DFT results

wurtzite AlP in P63mc, neutral P-on-Al antisite, 36-atom cell, P-rich by PBEsol => defect formation enthalpy ΔHf 1.63 eV
Ga2Al2SbAs3 in Amm2, neutral As vacancy (site 2 of 2), 48-atom cell, from the pure elements by vdW-DF-C09 (remark: doubtful: it includes the strain energy of another functional's geometry) => defect formation enthalpy ΔHf 3.19 eV